First-principles data

r2SCAN gives Y<sub>3</sub>AuO<sub>6</sub> (yttrium gold oxide) (P-1) an E<sub>f</sub> of -3.00 eV per atom.

r2SCAN+rVV10 gives Cs2AgBiF6 (Fm-3m) a net magnetization of 0.00 μB/atom.

an independent-particle absorption spectrum with spin-orbit coupling (PBE, with HSE06's shift) gives LiAuCl<sub>2</sub> (lithium gold chloride) (R-3m) (gap: HSE06, wavelength: 589, thickness: 500) an Abbe number including spin–orbit coupling of 23.2.

PBE predicts that B<sub>2</sub>BaF<sub>6</sub>O (C2/c) has an E<sub>f</sub> of -3.16 eV per atom.

diffusion Monte Carlo on cohesion (with LDA's fixed nodes) gives CaMg<sub>2</sub>Sb<sub>2</sub> (calcium magnesium antimonide) (P-3m1) an atomisation energy per atom calculated with diffusion QMC of 2.86 eV per atom.

the free ion's multiplets predicts that TmIn2Sn (P4/mmm) has an effective magnetic moment of the free f ion at 300 K of 7.6 μB.

PBE predicts that WS<sub>2</sub> (tungsten sulfide) (Pm) has a net magnetization of 0.01 μB/atom.

r2SCAN+rVV10 gives La<sub>3</sub>BiS<sub>6</sub> (lanthanum bismuth sulfide) (P2<sub>1</sub>/m) a mean atomic volume of 24.6 A^3/atom.